At the PET-OMat-S (machine-learned potential) level, hexagonal Sn₂InLa₆ (P6̄2m) shows an elastic constant C44 of 20.35 GPa, a Poisson's ratio (Hill average) of 0.359, a longitudinal speed of sound in a polycrystal of 2.874 km/s, a transverse speed of sound in a polycrystal of 1.349 km/s and an elastic Debye temperature of 139.6 K.